V5GaGe2 (C2/c), neutral Ge on the vanadium site (6-fold site), 32-atom host supercell, chemical potentials taken from the elemental phases by SG4 (remark: doubtful: it includes the strain energy of another functional's geometry) → formation energy 1.43 eV
Ga2SSe2 (I41md), neutral missing S atom, 30-atom host supercell, chemical potentials taken from the elemental phases by PET-MAD-S 1.6 (machine-learned potential) → formation energy 2.77 eV
Ti2NiAl (P4/mmm), neutral missing Ni atom, 32-atom host supercell, chemical potentials taken from the elemental phases by PBEsol → formation energy 1.89 eV
Sr2CaCu2 (P4/mbm), neutral missing Ca atom, 30-atom host supercell, chemical potentials taken from the elemental phases by SG4 (remark: doubtful: it includes the strain energy of another functional's geometry) → formation energy 0.90 eV
Nb2Ru (P-3m1), neutral missing Nb atom (next to 2 Nb and 6 Ru), in the ruthenium-rich limit, using a cell of 54 atoms by PBEsol → formation energy 2.59 eV
Fr2NaAsBr6 (Fm-3m), neutral missing Na atom, 40-atom host supercell, chemical potentials taken from the elemental phases by HSE06 (remark: doubtful: it includes the strain energy of another functional's geometry) → formation energy 3.79 eV
CsAgBr2Cl (I4/mmm), neutral Br on the Cl site, 30-atom host supercell, chemical potentials taken from the elemental phases by MS-PBEl (remark: doubtful: it includes the strain energy of another functional's geometry) → formation energy 0.33 eV
Ag6Mo2O7F3Cl (P3m1), neutral missing F atom, 38-atom host supercell, chemical potentials taken from the elemental phases by LDA (remark: doubtful: it includes the strain energy of another functional's geometry) → formation energy 4.44 eV
ScIn2AlN4 (P3m1), neutral In interstitial, 32-atom cell, from the pure elements by SevenNet-0 (machine-learned potential) → formation energy 5.05 eV
MgScAu4Zn2 (R-3m), neutral Au on the Zn site, 32-atom host supercell, chemical potentials taken from the elemental phases by r2SCAN → formation energy -0.10 eV
Mg3WRh4 (I4/mmm), neutral W on the Rh site, 32-atom host supercell, chemical potentials taken from the elemental phases by r2SCAN+SOC (remark: doubtful: it includes the strain energy of another functional's geometry) → formation energy 3.04 eV
ordered Cs0.5K0.5MgSb (P4mm), neutral interstitial Cs, 24-atom host supercell, chemical potentials taken from the elemental phases by PET-MAD-S 1.6 (machine-learned potential) → formation energy 1.50 eV
MgRh2PdB (P4/mmm), neutral Pd on the Rh site, 30-atom host supercell, chemical potentials taken from the elemental phases by HSE06 (remark: doubtful: it includes the strain energy of another functional's geometry) → formation energy -0.56 eV
B2S2O9, neutral missing B atom in a sheet, 52-atom host supercell, chemical potentials taken from the elemental phases by r2SCAN (remark: doubtful: it includes the strain energy of another functional's geometry) → formation energy 10.86 eV
CaYPt2 (P4/mmm), neutral missing Pt atom, 32-atom host supercell, chemical potentials taken from the elemental phases by HSE06 (remark: doubtful: it includes the strain energy of another functional's geometry) → formation energy 1.92 eV
KAuS3 (C2/c), neutral missing S atom (4-fold site), 30-atom host supercell, chemical potentials taken from the elemental phases by MS1 (remark: doubtful: it includes the strain energy of another functional's geometry) → formation energy 0.31 eV
YSc4In3N8 (C2/m), neutral N vacancy (next to 1 In and 5 Sc), 32-atom cell, from the pure elements by BEEF-vdW (remark: doubtful: it includes the strain energy of another functional's geometry) → formation energy 2.99 eV
ordered Sn0.8Ge0.2Se2 (P-3m1), neutral missing Se atom (site 5 of 5), 45-atom host supercell, chemical potentials taken from the elemental phases by rVV10 → formation energy 0.87 eV
MnCoPt6 (P4/mmm), neutral missing Pt atom (next to 4 Mn and 8 Pt), 32-atom host supercell, chemical potentials taken from the elemental phases by PET-OMat-S (machine-learned potential) (remark: not the ground state) → formation energy 1.44 eV
ordered PbS0.75Te0.25 (Amm2), neutral Pb on the Te site, 32-atom host supercell, chemical potentials taken from the elemental phases by PET-OMat-S (machine-learned potential) → formation energy 2.34 eV
Hf4CuZn3 (P4/mmm), neutral Hf-on-Zn antisite (site 2 of 2), 32-atom cell, from the pure elements by r2SCAN → formation energy 1.43 eV
CoCuO3 (R-3), neutral Co vacancy, 40-atom cell, from the pure elements by HSE06 (remark: doubtful: it includes the strain energy of another functional's geometry) → formation energy -1.74 eV
ScNi4Zn (F-43m), neutral missing Ni atom, 24-atom host supercell, chemical potentials taken from the elemental phases by LDA (remark: doubtful: it includes the strain energy of another functional's geometry) → formation energy 2.15 eV
ordered In0.625Ga0.375N (Pm), neutral Ga on the In site (site 3 of 5), 32-atom host supercell, chemical potentials taken from the elemental phases by LDA (remark: doubtful: it includes the strain energy of another functional's geometry) → formation energy -0.76 eV